Simulation summary

With r²SCAN, we obtain for C on Al's site next to interstitial H in alpha-Al2O3 [R-3c] (charge +2, C1 symmetry, local vibrational mode: the 6th highest of 6, mostly of atoms other than the defect's H and C) (remark: its lab check passed, but had no case like this; may depend on the cell's size and k-points) a harmonic wavenumber of 1091 cm-1.

With HSE06 at r2SCAN's lattice, we obtain for a N-on-O antisite defect (N<sub>O</sub>) in sinoite (disilicon dinitride oxide) (charge -1, Cs symmetry, local vibrational mode: the highest of 2, an asymmetric Si-N-Si stretch) (remark: its lab check passed, but had no case like this) a harmonic wavenumber of 1335 cm-1.

Calculations on the band of the N-H stretch of hydrogen-bonded NH bonded to two Si (the higher in wavenumber of 2 such; one mode per cell) at the reacting site after the step N-H* + Si(nPr)Cl3 → N-Si(nPr)Cl2* + HCl on β-phase Si<sub>3</sub>N<sub>4</sub> (0001) surface with areal densities of 6.0 NH<sub>2</sub>/nm² and 6.0 NH/nm² (1.5 nm² cell) with rev-vdW-DF2 (remark: such values missed their lab check in r2SCAN+rVV10; the product may have lower forms) yield a harmonic wavenumber of 3165 cm-1.

Calculations on the band of the Si-Cl stretch of Cl bonded to Si (mixed with the motion of the slab's own bonds; one mode per cell) at the reacting site after the step SiH3Cl(g) → SiH3* + Cl* (at two bonded surface atoms (bare Si and bare Si)) on otherwise hydrogen-terminated Si(110) surface (1.3 nm² cell) with rev-vdW-DF2 (remark: the product may have lower forms) yield a harmonic wavenumber of 481 cm-1.

With RPBE at r2SCAN's lattice, we obtain for Cu on Zn's site next to interstitial H in wurtzite ZnO [P63mc] (charge 0, Cs symmetry, local vibrational mode: the 2nd highest of 4, a bend or wag of H across its bond to O) a harmonic wavenumber of 819 cm-1.

With r2SCAN+rVV10, we obtain for the band of the C-C stretch of CH bonded to two C (mixed with the bend of CH bonded to two C; the 3rd highest in wavenumber of 3 such; one mode per cell) at the reacting site after the step aniline → NHPh* + H* (aniline dissociates at a bond to H) on Cu(111) (clean) (0.9 nm² cell) (remark: such values missed their lab check in r2SCAN+rVV10; the product may have lower forms) a harmonic wavenumber of 1034 cm-1.

With RPBE at r2SCAN's lattice, we obtain for a B interstitial (B<sub>i</sub>) in alpha-quartz silicon dioxide (charge +3, C2 symmetry, local vibrational mode: the highest of 4, in a phonon gap) (remark: its lab check passed, but had no case like this) a harmonic wavenumber of 947 cm-1.

With r2SCAN+rVV10, we obtain for the band of the bend of GeH bonded to three Ge (2 modes per cell) at the reacting site before the step SiH4(g) → SiH3* + H* (at two bonded surface atoms (bare Ge and bare Ge)) on otherwise hydrogen-terminated Ge(110) surface (1.4 nm² cell) a harmonic wavenumber (intensity-weighted mean) of 578 cm-1 and a harmonic wavenumber with D in place of H of 412 cm-1.

With r2SCAN+rVV10, we obtain for the band of the Mo-O stretch of O bonded to Mo (mixed with the bend of NH bonded to Al and Mo; the higher in wavenumber of 2 such; one mode per cell) at the reacting site after the step N-H* + MoO2Cl2 → N-MoO2Cl* + HCl on AlN(10-10) passivated with one NH<sub>2</sub> group on every outermost Al and one H atom on every outermost N (0.9 nm² cell) (remark: the product may have lower forms) a harmonic wavenumber of 989 cm-1 and a harmonic wavenumber with D in place of H of 995 cm-1.

Calculations on the Zn–H complex (Zn<sub>Ga</sub>–H<sub>i</sub>) in monoclinic InGaZnO<sub>4</sub> (IGZO) [P2/m] (Ga and Zn ordered in rows, charge 0, Cs symmetry, local vibrational mode: the 3rd highest of 3, a bend or wag of H across its bond to O) with PBEsol at r2SCAN's lattice yield a harmonic wavenumber of 828 cm-1.

Calculations on the Fe–S complex (Fe<sub>Ga</sub>–S<sub>N</sub>) in wurtzite gallium(III) nitride [P6<sub>3</sub>mc] (charge +1, C3v symmetry, local vibrational mode: the 2nd highest of 2, 2-fold degenerate, in a phonon gap) with r²SCAN (remark: its lab check passed, but had no case like this) yield a harmonic wavenumber of 396 cm-1 and a harmonic wavenumber (³⁴S in place of ³²S at the defect's S) of 387 cm-1.

With RPBE at r2SCAN's lattice, we obtain for the P–C complex (P<sub>C</sub>–C<sub>i</sub>) in 4H-silicon carbide (4H polytype, charge -1, C1 symmetry, local vibrational mode: the highest of 2, an asymmetric C-C-Si stretch) a harmonic wavenumber of 1328 cm-1.

With ωB97X-D3(BJ), we obtain for gaseous Te(OH)⁻ (singlet, anion of: hydroxotellurium) a harmonic wavenumber (mode 1 of 3 in ascending order) of 525 cm-1, a harmonic wavenumber (mode 2 of 3 in ascending order) of 945 cm-1 and a harmonic wavenumber (mode 3 of 3 in ascending order) of 3901 cm-1.

Calculations on the Si–H complex (Si<sub>Hf</sub>–H<sub>i</sub>) in monoclinic hafnium dioxide [P2<sub>1</sub>/c] (charge +1, C1 symmetry, local vibrational mode: the highest of 6, mainly a stretch of O-H) with HSE06 at r2SCAN's lattice (remark: rough, as the stretch pulls hard on its neighbours) yield a harmonic wavenumber of 3351 cm-1.

Calculations on the band of the Si-Si stretch of SiH3 bonded to Si (mixed with the motion of the slab's own bonds; one mode per cell) at the reacting site after the step SiH4(g) → SiH3* + H* (at the two atoms of one dimer (bare Si and bare Si)) on clean Si0.5Ge0.5(001)-2×1 (2.5 nm² cell) with PBEsol (remark: the product may have lower forms) yield a harmonic wavenumber of 451 cm-1.

With HSE06 at r2SCAN's lattice, we obtain for the S–Si complex (S<sub>As</sub>–Si<sub>As</sub>) in zinc-blende gallium(III) arsenide [F-43m] (charge 0, Cs symmetry, local vibrational mode: the highest of 3) a harmonic wavenumber (64-site cell, one k-point) of 395 cm-1.

With PBEsol, we obtain for the band of the Si-H stretch of SiH bonded to two Ge and Si (one mode per cell) at the reacting site after the step Si2H6(g) → Si2H5* + H* (at the two atoms of one dimer (bare Si and bare Si)) on clean Si0.25Ge0.75(001)-2×1 (2.5 nm² cell) (remark: the product may have lower forms) a harmonic wavenumber of 2084 cm-1.

Calculations on gaseous GaHCl (name: chlorohydridogallium) with ωB97X-D3(BJ) yield a harmonic wavenumber (mode 1 of 3 in ascending order) of 407 cm-1, a harmonic wavenumber (mode 2 of 3 in ascending order) of 540 cm-1 and a harmonic wavenumber (mode 3 of 3 in ascending order) of 1808 cm-1.

Calculations on gaseous IrFCl2 (name: dichlorofluoroiridium) with ωB97X-D3(BJ) yield a harmonic wavenumber (mode 1 of 6 in ascending order) of 111 cm-1, a harmonic wavenumber (mode 2 of 6 in ascending order) of 144 cm-1, a harmonic wavenumber (mode 3 of 6 in ascending order) of 166 cm-1, a harmonic wavenumber (mode 4 of 6 in ascending order) of 425 cm-1, a harmonic wavenumber (mode 5 of 6 in ascending order) of 433 cm-1 and a harmonic wavenumber (mode 6 of 6 in ascending order) of 674 cm-1.